Simulation summary

crystal, system, theory, remark, result
γ-InSe (R3m) doped with Cd on 6.25% of the In sites (1.1×10²¹ cm⁻³), "bulk, supercell with neutral dopants, site next to 3 Se and 1 In in the lower (−z) half-layer, fixed undoped r2SCAN+rVV10 lattice, Wyckoff site symmetry 3m, spin-orbit coupling omitted", LAK on r2SCAN+rVV10 geometries, "the same calculation in HSE06 missed its lab check; another form is close in energy, and other methods may prefer it", optical effective mass along c of the undoped host in the rigid-band approximation at the same hole concentration 0.335 m_e; rigid-band basal-plane (⊥ c) hole optical mass of the dopant-free host at the same carrier concentration 1.39 m_e
crystalline InGaZnO4 (R3m) containing 7.7×10²⁰ cm⁻³ of substitutional Nb on 6.25% of the In positions, "layered host with Ga and Zn in separate planes, neutral periodic dopants, undoped r2SCAN lattice kept, Wyckoff site symmetry 3m, no SOC", LAK on r2SCAN geometries, "the same calculation in HSE06 missed its lab check; another form is close in energy, and other methods may prefer it", "cc component of the optical mass tensor for undoped host bands rigidly filled to the same electron density 0.400 m_e; optical effective mass perpendicular to the c axis (undoped host, rigid bands, same electron concentration) 0.391 m_e"
Zn2SnO4 (P4122) with 3.12% Cl substitution for O (1.5×10²¹ cm⁻³), "q = 0 dopants repeated periodically, site bonded to 3 Zn and 1 Sn, r2SCAN lattice constants of the undoped host, site point group 1, spin-orbit omitted", TASK on r2SCAN geometries, the same calculation in HSE06 missed its lab check, "cc component of the optical mass tensor for undoped host bands rigidly filled to the same electron density 0.482 m_e; optical effective mass perpendicular to the c axis (undoped host, rigid bands, same electron concentration) 0.489 m_e"
"Be-doped GaAlAs2 (P-4m2, 3.12% of Al sites substituted, 3.4×10²⁰ cm⁻³)", "ordered-alloy model without spin-orbit coupling, periodic arrangement of neutral dopant atoms, undoped bulk r2SCAN cell dimensions", r2SCAN, the same calculation in HSE06 missed its lab check, optical effective mass along c of the undoped host in the rigid-band approximation at the same hole concentration 0.465 m_e; rigid-band basal-plane (⊥ c) hole optical mass of the dopant-free host at the same carrier concentration 0.469 m_e
"ZnO (hexagonal, P63mc) with 6.25% Mo occupancy on the Zn site (2.6×10²¹ cm⁻³)", "neutral dopant superlattice, lattice fixed at the undoped r2SCAN value, Cs site, without SOC", LAK on r2SCAN geometries, "the same calculation in HSE06 missed its lab check; another form is close in energy, and other methods may prefer it", "cc component of the optical mass tensor for undoped host bands rigidly filled to the same electron density 0.567 m_e; optical effective mass perpendicular to the c axis (undoped host, rigid bands, same electron concentration) 0.586 m_e"
2H-WSe2 (P63/mmc) with V on 4.17% of the W sites (6.7×10²⁰ cm⁻³), "bulk layered crystal, periodic array of neutral dopants, at the undoped r2SCAN+rVV10 lattice, no spin-orbit coupling", r2SCAN on r2SCAN+rVV10 geometries, the same calculation in HSE06 missed its lab check, optical effective mass along c of the undoped host in the rigid-band approximation at the same hole concentration 1.19 m_e; rigid-band basal-plane (⊥ c) hole optical mass of the dopant-free host at the same carrier concentration 0.754 m_e
crystalline InGaZnO4 (R3m) containing 4.9×10²⁰ cm⁻³ of substitutional Sn on 4% of the Zn positions, "non-SOC calculation, crystal with distinct Ga and Zn layers, ordered array of charge-neutral dopants, undoped lattice constants from r2SCAN", r2SCAN, the same calculation in HSE06 missed its lab check, "cc component of the optical mass tensor for undoped host bands rigidly filled to the same electron density 0.424 m_e; optical effective mass perpendicular to the c axis (undoped host, rigid bands, same electron concentration) 0.411 m_e"
2H-WSe2 (P63/mmc) with Sb on 6.25% of the Se sites (2.0×10²¹ cm⁻³), "bulk layered crystal, periodic array of neutral dopants, at the undoped r2SCAN+rVV10 lattice, no spin-orbit coupling", r2SCAN on r2SCAN+rVV10 geometries, the same calculation in HSE06 missed its lab check, optical effective mass along c of the undoped host in the rigid-band approximation at the same hole concentration 1.45 m_e; rigid-band basal-plane (⊥ c) hole optical mass of the dopant-free host at the same carrier concentration 0.760 m_e
InAlP2 (P-4m2) with Si on 6.25% of the P sites (1.4×10²¹ cm⁻³), "ordered alloy, periodic array of neutral dopants, at the undoped r2SCAN lattice, no spin-orbit coupling", TASK on r2SCAN geometries, the same calculation in HSE06 missed its lab check, optical effective mass along c of the undoped host in the rigid-band approximation at the same hole concentration 0.706 m_e; rigid-band basal-plane (⊥ c) hole optical mass of the dopant-free host at the same carrier concentration 0.662 m_e
2H-WSe2 (P63/mmc) doped on the Se site to Br/(Br + Se) = 6.25% (2.0×10²¹ cm⁻³), "layered crystal in bulk form, neutral dopant superlattice, r2SCAN+rVV10 cell parameters of the undoped host, SOC excluded", LAK on r2SCAN+rVV10 geometries, the same calculation in HSE06 missed its lab check, "cc component of the optical mass tensor for undoped host bands rigidly filled to the same electron density 0.593 m_e; optical effective mass perpendicular to the c axis (undoped host, rigid bands, same electron concentration) 0.649 m_e"
P6₃mc phase of ZnO with 1.39% of its zinc atoms replaced by yttrium (5.9×10²⁰ cm⁻³), "without spin-orbit coupling, periodic arrangement of neutral dopant atoms, undoped bulk r2SCAN cell dimensions", r2SCAN, the same calculation in HSE06 missed its lab check, "cc component of the optical mass tensor for undoped host bands rigidly filled to the same electron density 0.385 m_e; optical effective mass perpendicular to the c axis (undoped host, rigid bands, same electron concentration) 0.401 m_e"
Zn2SnO4 (P4122) with Ta on 6.25% of the Sn sites (7.7×10²⁰ cm⁻³), "periodic array of neutral dopants, at the undoped r2SCAN lattice, no spin-orbit coupling", TASK on r2SCAN geometries, the same calculation in HSE06 missed its lab check, "cc component of the optical mass tensor for undoped host bands rigidly filled to the same electron density 0.421 m_e; optical effective mass perpendicular to the c axis (undoped host, rigid bands, same electron concentration) 0.414 m_e"
InAlP2 (P-4m2) with 3.12% of the P sites occupied by C (6.8×10²⁰ cm⁻³), "ordered-alloy model without spin-orbit coupling, periodic arrangement of neutral dopant atoms, undoped bulk r2SCAN cell dimensions", r2SCAN, the same calculation in HSE06 missed its lab check, optical effective mass along c of the undoped host in the rigid-band approximation at the same hole concentration 0.747 m_e; rigid-band basal-plane (⊥ c) hole optical mass of the dopant-free host at the same carrier concentration 0.625 m_e
"GaN (hexagonal, P63mc) with 6.25% Hf occupancy on the Ga site (2.7×10²¹ cm⁻³)", "without spin-orbit coupling, periodic arrangement of neutral dopant atoms, undoped bulk r2SCAN cell dimensions", TASK on r2SCAN geometries, the same calculation in HSE06 missed its lab check, "cc component of the optical mass tensor for undoped host bands rigidly filled to the same electron density 0.557 m_e; optical effective mass perpendicular to the c axis (undoped host, rigid bands, same electron concentration) 0.629 m_e"